formula  symmetry  functional  remark  formation energy per atom [eV atom⁻¹]  lab value
Ga$_{2}$S$_{2}$Se  I4$_{1}$md  GGA-PBEsol  -  -0.64  -
Ge$_{7}$C  Cm  HSE  -  0.30  -
ScCo$_{2}$Ag  P4/mmm  SCAN+rVV10  doubtful: it relaxed to a cell whose proportions differ from the given one's by over 8%  -0.07  -
LiO$_{2}$Cl  Cmcm  r²SCAN  -  -0.74  -
AgBS$_{2}$  I$\bar{4}$2d  DFT-LDA  doubtful: it includes the strain energy of another functional's geometry  -0.34  -
hafnium monosilicide (HfSi)  Fm$\bar{3}$m  vdW-DF3-opt2  doubtful: it includes the strain energy of another functional's geometry  -0.56  HfSi (Pnma): formation enthalpy -142 kJ/mol (298 K)
TiAl$_{3}$N$_{4}$  Pm$\bar{3}$m  RPA@r²SCAN  -  -1.37  -
ScTe  P4/nmm  GGA-PBEsol  -  -1.19  -
KNaBa$_{2}$Br$_{6}$  R3  DFT-LDA  -  -2.32  -
MgPd2Sb  Fm-3m  RPA@r²SCAN  -  -0.65  -
Cu2ZnGeSe2Te2  Fmm2  LAK  doubtful: it includes the strain energy of another functional's geometry  -0.33  -
Co$_{3}$NiMn$_{4}$  Im$\bar{3}$m  optB88-vdW  doubtful: it includes the strain energy of another functional's geometry  -0.02  -
CsZn4P3  R-3m, #166  PET-OMat-S+D3(BJ) (machine-learned potential)  -  -0.27  -
BaSrCaB2O6  Cm  BLYP  doubtful: it includes the strain energy of another functional's geometry  -3.02  -
YZrCu$_{2}$Ga$_{2}$  P$\bar{6}$m2  HSE  -  -0.54  -
AgSiP  R3m  PET-OMat-S+D3(BJ) (machine-learned potential)  -  -0.02  -